Calculated properties

Formula; Space group; Method; Remark; Result
NdTaO4; P2_1/c, No. 14; DFT (r2SCAN); 4f levels left out; "energy above the ground-state hull 17 meV/atom; mass per unit volume 8.13 g/cm³; formation enthalpy with spin-orbit coupling -3.462 eV per atom"
Ti2PdSn; I4/mmm, No. 139; DFT (r2SCAN); -; "modulus of the Ti atomic spin moment with SO coupling 0.86 Bohr magnetons; total spin moment M_spin with spin–orbit coupling (SOC) 2.14 μB per formula unit"